Calculated properties

Li₂PbSnS₂Se₂ in P2, under biaxial strain of +1.5% in the (001) plane by HSE06 => V/N 24 A^3/atom